formula; space group; method; remark; ρ [g/cm^3]
C6H4F2O; P212121; r2SCAN+rVV10; -; 1.72
YRh2B; Cmcm, #63; r2SCAN; elastically unstable; 8.35